With r2SCAN+rVV10 shifted to the HSE06 gap, we obtain for ordered CsTe₀.₅S₁.₅ in P2₁/c a long-wavelength refractive index of 2.04, an electronic dielectric constant of 4.16, an index of refraction at 589 nm of 2.14, a static electronic birefringence of 0.097, a birefringence Δn at 589 nm of 0.122 and a Vd of 13.